compound; space group; system; functional; remark; E_vac − E_CBM [eV]
(100)-oriented Ag3PTe4 surface; Pmn21, No. 31; d_slab = 8.7 Å; BLYP; -; 3.32
SiTe2; -; sheet; LDA; -; 3.78
(010)-oriented barytocalcite BaCaC2O6 surface; -; d_slab = 7.8 Å; BEEF-vdW; -; 2.30
(110)-oriented Cu2GeS3 surface; Cmc21, No. 36; d_slab = 11.1 Å; r2SCAN; -; 4.24
La2Y4Sn3O2; I4/mmm; (101) surface, 9.1 Å film; r2SCAN; -; 2.57
(11-20)-oriented K2CuCoH6 surface; P-3m1, No. 164; d_slab = 5.6 Å; LDA; -; 1.88
VSnPtSe6; Cm, No. 8; 2D sheet, 1L; HSE06+D3(BJ); doubtful; 4.86
SrWO4; -; (010)-cut slab, ca. 12 Å thick, in the ordered crystal's own setting, outermost O sites occupied by S; PBEsol; -; 4.42
(100)-oriented Cu2SiS3 surface; Cmc21, No. 36; d_slab = 5.4 Å; HSE06; -; 3.25
(100)-oriented K2MgSnTe4 surface; I-42m, No. 121; d_slab = 4.3 Å; PBEsol; -; 3.80
KHS; Cmcm; (100) surface, 9.3 Å film; SCAN; -; 1.04
RbK2H2F; I4/mmm; (100) surface, 7.9 Å film; LDA; -; 1.11